Calculated properties

## α-cristobalite SiO2(101) with 4.9 single silanols per nm², surface O atom (bonded to H and Si, and to Zr of the adsorbate; level with the adsorbate-free surface's top heavy atom) beside the adsorbed product of the step O-Zr(NEtMe)3* + O3 → O-Zr(NEtMe)2(NMeCHMe-OOOH)* (earlier: Zr(NEtMe)4 binds at O-H and loses NEtMe as HNEtMe), coverage 0.61 per nm²
r2SCAN+rVV10 results
remark: the product may have lower forms
bond length d(O-H): 0.97 Å
bond length d(O-Si): 1.65 Å
interatomic distance of the O-Zr bond (substrate to adsorbate): 2.52 Å

## hydroxylated w-ZnO(0001) with a bridging OH coverage of 5.6 nm⁻², surface O atom (bonded to H and Zn, and to Zr of the adsorbate; donating an H bond to O; 0.6 Å above the adsorbate-free surface's top heavy atom) beside the adsorbed product of the step O-H* + ZrCp(NMe2)3 → O-Zr(C5H5)(NMe2)2* + HNMe2, adsorbed at an areal density of 0.92/nm²
r2SCAN+rVV10 results
remark: the slab has an unscreened polarization field; the product may have lower forms
bond length d(O-H): 1.02 Å
bond length d(O-Zn): 1.98 Å
interatomic distance of the O-Zr bond (substrate to adsorbate): 2.06 Å
d(H···O) of the donated H-bond: 1.59 Å

## hydroxylated m-HfO2(001) at a bridging OH coverage of 7.6 nm⁻², surface O atom (bonded to H and 2 Hf; donating an H bond to O; 0.3 Å below the adsorbate-free surface's top heavy atom) beside the adsorbed product of the step O-H* + O-HfCl3* → (O)2HfCl2* + HCl (earlier: HfCl4 binds at O-H and loses Cl as HCl), adsorbed at an areal density of 0.95/nm²
r2SCAN+rVV10 results
remark: the product may have lower forms
bond length d(O-H): 1.00 Å
smallest bonded O–Hf distance: 2.10 Å
largest bond length d(O–Hf): 2.12 Å
d(H···O) of the donated H-bond: 1.67 Å

## distorted form of the adsorbate-free c-TaN(100) surface, O atom (bonded to H, and to Ta of the surface) of intact adsorbed OH, adsorbed at an areal density of 0.65/nm²
r2SCAN+rVV10 results
remark: the thin slab distorts; the surface is metastable, as it has a lower form
bond length d(O-H): 0.96 Å
bond length between adsorbate O and surface Ta: 1.94 Å
height relative to the topmost heavy atom of the surface before adsorption: 1.5 Å

## clean 4H-SiC(11-20) surface, O atom (bonded to H and C, and to Si of the surface) of intact adsorbed MeOH, adsorbed at an areal density of 0.93/nm²
r2SCAN+rVV10 results
remark: at best metastable, as a reacted form is lower
bond length d(O-H): 1.03 Å
bond length d(O-C): 1.45 Å
bond length between adsorbate O and surface Si: 1.81 Å
height relative to the topmost heavy atom of the surface before adsorption: 1.3 Å